According to HSE06 hybrid DFT, Ca2La4In2SO (I4/mmm) (remark: doubtful: the cell and its end members may not have kept one structure) has a mixing enthalpy with respect to P4/mmm CaLa$_2$InO and P4/mmm CaLa$_2$InS of -3.493 meV atom⁻¹.